First-principles data

Task: estimate the HSE06 hybrid DFT result for the cubic CuI (110)/CuInTe₂ (110) heterojunction (remark: not checked against measurements).
Answer: valence offset (film less substrate) -0.40 eV and conduction offset (film less substrate) 1.32 eV

Task: estimate the r2SCAN meta-GGA result for Ti₀.₃Zr₀.₇O₂ on Ge (remark: a learned potential made the glass; this method failed its lab check).
Answer: insulator density 4.862 g/cm³ and insulator's optical permittivity 4.776

Q: What does r2SCAN+rVV10 give for cubic NbN (100)/GdScO₃ (100) (remark: this method failed a lab check: work of separation)?
A: The work of separation is 2.11 J/m².

Q: What does r2SCAN+rVV10 give for Cr(110) on TiAl-ended Ti3AlN(111) (antiperovskite structure)?
A: The work of separation is 4.62 J/m², the work of adhesion (at most twice the metal's surface energy) is 4.62 J/m², the contact angle is 62 degrees and the spacing is 2.21 Å.